Fe2 Ga1 Ir4 Li1 in P4/mmm, #123, (100) facet | r²SCAN | surface energy γ 2.3 J m⁻²
Mg5In4Ga4Se17 in I-4, (211) surface | r2SCAN+rVV10 (remark: may be polar) | surface energy γ 0.6 J m⁻²
Cu2 Ir1 Zn1 in P4/mmm, #123, (212) facet | r²SCAN | surface energy γ 2.0 J m⁻²
Al1 Ru7 Ti6 in R3̄, #148, (134̄1) facet | r²SCAN | surface energy γ 3.0 J m⁻²
Al1 As2 Cs2 Li1 in Ibam, #72, (010) facet | r²SCAN | surface energy γ 0.1 J m⁻²
Cu1 P3 Si2 in Cc, #9, (010) facet | r²SCAN | surface energy γ 0.9 J m⁻²
Ir2Ga in P2/m, (11-3) surface | r²SCAN | surface energy γ 1.8 J m⁻²
Ga5 N1 O6 in C2/m, #12, (100) facet | r2SCAN+rVV10 | surface energy γ 1.2 J m⁻²
O8 P1 V1 Y2 in I4̄m2, #119, (310) facet | r²SCAN | surface energy γ 0.8 J m⁻²
Br1 Cl1 Si1 in Cmcm, #63, (120) facet | r2SCAN+rVV10 | surface energy γ 0.0 J m⁻²
B6 C1 P6 Si1 in R3m, #160, (112̄6) facet | r2SCAN+rVV10 | surface energy γ 2.5 J m⁻²
Ag1 Cu1 In2 Te4 in I4̄2m, #121, (103) facet | r2SCAN+rVV10 | surface energy γ 0.5 J m⁻²
Ca3 S4 Sn1 in Pm3̄m, #221, (310) facet | r²SCAN | surface energy γ 0.6 J m⁻²
Cd1 Tb2 Te4 in Fd3̄m, #227, (111) facet | r²SCAN | surface energy γ 0.5 J m⁻²
N24 Si17 Ti1 in Pm, #6, (101̄) facet | r²SCAN (remark: may be polar) | surface energy γ 2.5 J m⁻²
Se5 Te1 in C2, #5, (110) facet | r2SCAN+rVV10 | surface energy γ 0.2 J m⁻²
Mo1 V1 in Pm3̄m, #221, (110) facet | r²SCAN | surface energy γ 2.9 J m⁻²
Be3 Ir4 V1 in Pmmn, #59, (001) facet | r²SCAN | surface energy γ 2.7 J m⁻²
KPtO3 in Pn-3, (110) surface | r²SCAN | surface energy γ 1.0 J m⁻²
boron nitride (BN) in P6̄2c, #190, (0001) facet | r2SCAN+rVV10 | surface energy γ 0.2 J m⁻²
C5 Ta1 Ti4 in I4/m, #87, (001) facet | r²SCAN | surface energy γ 1.7 J m⁻²
BaIn2O4 in P21/c, (011) surface | r²SCAN | surface energy γ 1.0 J m⁻²
Ba1 O6 Sb2 Sr1 in R3, #146, (022̄1) facet | r²SCAN | surface energy γ 0.3 J m⁻²
LiFeIr3Al in P3m1, (01-12) surface | r²SCAN | surface energy γ 2.4 J m⁻²
calcium monoselenide (CaSe) in R3̄m, #166, (011̄2) facet | r²SCAN | surface energy γ 0.7 J m⁻²
Ba1 Hf15 O31 in P1, #1, (011̄) facet | r²SCAN | surface energy γ 1.1 J m⁻²
Ag1 Bi1 K4 Se1 in Imma, #74, (100) facet | r2SCAN+rVV10 | surface energy γ 0.3 J m⁻²
La3NBr3 in I4132, (110) surface | r2SCAN+rVV10 | surface energy γ 0.6 J m⁻²
Al2 N4 Sr3 in Pnna, #52, (101) facet | r2SCAN+rVV10 | surface energy γ 1.3 J m⁻²
La3 Mg3 Ni2 Zn1 in P6̄2m, #189, (101̄0) facet, non-spin-polarized | GGA-PBEsol | surface energy γ 1.0 J m⁻²
Ga1 O12 Ti3 Tl9 in Pm, #6, (101̄) facet | r²SCAN (remark: perhaps lowered by a distortion) | surface energy γ 0.2 J m⁻²
Co1 Mn1 N7 V5 in P3m1, #156, (0001) facet | r²SCAN | surface energy γ 2.2 J m⁻²